Y-Pt compound Y3Pt [No. 62], (100) facet, t_film = 3.5 Å by DFT-r2SCAN => E_vac − E_F 2.6 eV
hafnium cobalt germanide (Hf3CoGe2) [No. 62] by DFT-PBEsol => softest optical mode frequency at q = 0 (negative if unstable) 47.81 cm-1
Ca-Ga-Al compound Ca2GaAl2 [No. 12] by DFT-PBEsol (remark: without LO-TO splitting) => highest phonon wavenumber at q = 0 (without LO–TO splitting) 291 cm-1
Ti8Ru5Ir [P1] by DFT-r2SCAN => excess enthalpy over a mechanical mixture of R-3 Ti4Ir3 and R-3 Ti4Ru3 -23.63 meV/atom
(010) La2NSeF surface [No. 12], t_film = 8.1 Å by DFT-r2SCAN => surface energy 0.8 J m-2
Y-Pd-Al compound YPd5Al2 [No. 69], substitutional tin impurity at the aluminum site, substitution level 1/8 by DFT-r2SCAN => length of lattice vector c 14.87 angstrom, mean dopant–neighbour distance over the 12 closest atoms 2.772 angstrom, ΔV_atom/V_atom 1.667 %
iron chromium selenide (FeCr2Se4) [No. 12], (010) facet, t_film = 3.6 Å by DFT-HSE06 (remark: doubtful) => conduction band minimum below the vacuum level 5.1 eV
ordered HfSe1.5Te0.5 [No. 10], neutral lithium interstitial defect, supercell size: 24 atoms, reference: pure elements by MACE-MPA-0+D3(BJ) (machine-learned potential) => E_f -1.6 eV